First-principles data

Within HISS, a neutral N interstitial in Sc5InN6 in Pmmm (48-atom cell) is found to have a calculated max. energy gap near E<sub>F</sub> of 1.799 eV, a calculated highest occupied to lowest unoccupied eigenvalue gap of 1.799 eV, a total magnetic moment per cell of 1 Bohr magnetons and a largest local magnetic moment (spin contribution) of 0.217 Bohr magnetons. Within r²SCAN+SOC, Br substituting for Se in a sheet of PtSSe (1 in 12) (remark: doubtful: it includes the strain energy of another functional's geometry) is found to have a substitutional energy of 1.03 eV.